| Formula | Symmetry | System | Theory | Remark | Result |
|---|---|---|---|---|---|
| orthorhombic W₂Nb₂CN₃ | Amm2, orthorhombic | in the Ta₂Nb₂CN₃ lattice | DFT-r2SCAN | - | electron-phonon coupling constant λ 0.290; electrons' mean free path at 300 K 10.90 nm |
| BeMgSn2Sb4 | I-42m | - | DFT-PBEsol | - | calculated band gap 0.0 eV |
| Hf3S4Se2 | Cm | - | PET-OMAD-S+D3(BJ) (machine-learned potential) | - | volume 21 Å³ per atom |
| LiNiBr4 | I-4 | - | DFT-PBEsol | not the ground state | hole mass (harmonic mean over directions) 1.199 m_e; shear modulus (Hill average) 3.43 GPa; Young's modulus (Hill average) 8.91 GPa; elastic constant C11 10.60 GPa; elastic constant C12 3.80 GPa; elastic constant C13 7.06 GPa |
| In2NAs | P-4m2 | - | DFT-r2SCAN | - | volume 21 Å³ per atom |
| rhombohedral zirconium tin telluride (ZrSn₂Te₆) | R3̄, rhombohedral | - | DFT-r2SCAN | doubtful: it includes the strain energy of another functional's geometry | energy of formation -0.4 eV per atom |
| hexagonal RuNi₂Cu intermetallic | P6̄m2, hexagonal | -2.25% axial strain in the [11̄00] direction | DFT-PBEsol | - | resistivity at 300 K 9 μΩ cm |
| monoclinic CO₂ | C2, monoclinic | (001) in-plane biaxial strain of -3% | DFT-PBEsol | - | energy relative to the unstrained cell 15.35 meV/atom; mean in-plane stress, positive in tension -9.159 GPa |
| CdAl2S4 | R-3m | on the lattice of MgAl2S4 | r2SCAN+D3(BJ) | - | lowest optical phonon at the zone centre (negative if imaginary) 53.50 cm⁻¹ |
| trigonal Re₂MoS₅Te | P3m1, trigonal | - | rVV10 | - | volume 20 Å³ per atom |
| rhombohedral Rh₂CoAl₄ intermetallic | R3̄m, rhombohedral | - | DFT-r2SCAN | - | energy of formation -0.8 eV per atom |
| tetragonal indium gallium aluminum antimonide (In₃Ga₂Al₂Sb₇) | I4̄m2, tetragonal | - | PET-MAD-S 1.6+D3(BJ) (machine-learned potential) | - | volume 31 Å³ per atom |